Task: estimate the LDA on r2SCAN geometries result for the IDB*-type inversion domain boundary on the (11-20) plane of hexagonal BN (P63mc) (remark: not checked against measurements).
Answer: planar fault energy 999 mJ/m²

Task: estimate the r²SCAN result for the intrinsic stacking fault (ISF) on (111) in cubic Al (Fm-3m) (in a short simulation cell) (remark: this method missed its lab check on alloys).
Answer: planar fault energy 160 mJ/m²

Task: estimate the RPBE on r2SCAN geometries result for the I1-type BSF on (0001) in hexagonal Ru (P63/mmc) (3% out-of-plane tensile strain, with work against the resulting constant stress counted in the energy) (remark: not checked against measurements).
Answer: planar fault energy 238 mJ/m²

Task: estimate the LDA on r2SCAN geometries result for the (111) CTB in cubic InP (F-43m) (rotation twin, hole density of 2×10²⁰ /cm³ in the valence band) (remark: not checked against measurements).
Answer: planar fault energy 10.5 mJ/m²

Q: What does PBEsol on r2SCAN geometries give for the (111) CTB in cubic GaSb (F-43m) (ortho-twin, ε⊥ = −3%, work term at constant σ⊥ included) (remark: not checked against measurements)?
A: The planar fault energy is 27.0 mJ/m².

Q: What does r²SCAN give for the (0001) 1SSF(2,4) in hexagonal SiC (P63mc) (polytype 6H (Ramsdell), Zhdanov stacking sequence running towards the Si face)?
A: The planar fault energy is 2.3 mJ/m².

Task: estimate the PBEsol on r2SCAN geometries result for the superlattice extrinsic SF lying in the (111) plane of cubic Al3Sc (Pm-3m) (formed by 1/3[-1-12] slip on both of two consecutive planes) (remark: the same calculation in r2SCAN missed its lab check).
Answer: planar fault energy 157 mJ/m²

Q: What does r2SCAN with an RPA correction give for the (0001) I2 intrinsic stacking fault in hexagonal GaN (P63mc) (remark: the same calculation in r2SCAN missed its lab check)?
A: The planar fault energy is 65.9 mJ/m².